Computed values

At the r2SCAN+rVV10 level, an O vacancy with added N near the interface of amorphous HfO2 on monolayer WSe2 (2.0 Å into the amorphous HfO2 from interface 1) (remark: one site in one model; shallow levels aren't counted) shows a stable charge across the gap of monolayer WSe2 of -1 e.